DFT results

| Compound | Space group | Functional | Remark | Enthalpy of mixing ΔH_mix from the I-4m2 end members HfRhCuZn and ZrRhCuZn [meV per atom] |
|---|---|---|---|---|
| Zn4Cu4Rh4Zr3Hf | I222, #23 | SG4 | doubtful: it includes the strain energy of another functional's geometry | 0.057 |